Q: What does r²SCAN give for rhombohedral BaAuZnIn in R3m, No. 160 (remark: without LO-TO splitting)?
A: The ω_max(Γ) is 160 cm-1.

Task: estimate the HSE06 result for cubic InCuSn in F-43m, No. 216 (remark: without LO-TO splitting).
Answer: ω_max(Γ) 142 cm-1

Q: What does PBEsol give for tetragonal In4GeBi2S in I-42m, No. 121 (keeping the In4GeSb2S lattice) (remark: without LO-TO splitting)?
A: The ω_max(Γ) is 221 cm-1.

Q: What does HISS give for tetragonal BeZn4S5 in I-4m2, No. 119 (remark: without LO-TO splitting)?
A: The ω_max(Γ) is 583 cm-1.

Q: What does r²SCAN give for orthorhombic ordered Mg0.25Cd0.75O in Pmmm, No. 47 (remark: without LO-TO splitting)?
A: The ω_max(Γ) is 501 cm-1.

Task: estimate the LDA result for trigonal SrCa2As2 in P-3m1, No. 164 (remark: without LO-TO splitting).
Answer: ω_max(Γ) 223 cm-1

In the lab, MgTe (phase not stated) shows a zone-centre TO phonon of 235 cm⁻¹ (300 K, Raman spectroscopy).
Q: What does PBEsol give for zincblende MgTe (remark: without LO-TO splitting)?
A: The ω_max(Γ) is 238 cm-1.

Q: What does PBEsol give for Nb2Co in I4/mcm (-1.5% biaxial strain in the (110) plane) (remark: without LO-TO splitting)?
A: The ω_max(Γ) is 339 cm-1.